First-principles data

| Crystal | Symmetry | Method | Remark | Energy relative to the composition-weighted average of Cu3PAs and Pd3PAs in their Pmm2 forms [meV/atom] |
|---|---|---|---|---|
| Cu5PdP2As2 | Fmm2 | DFT (LDA) | doubtful: it includes the strain energy of another functional's geometry | 23.08 |